crystal  case  method  remark  effective correlation energy U (charge 0) [eV]
H interstitial near the Al2O3/GaN(0001) interface  2.5 Å into the GaN from interface 1, the Ga face, (0001), of GaN against Al2O3, bonded to 1 N at charge +1, bonded to 2 Ga at charge -1  TASK  one site in one model; its depth differs with its charge; the same calculation in HSE06 missed its lab check  -2.69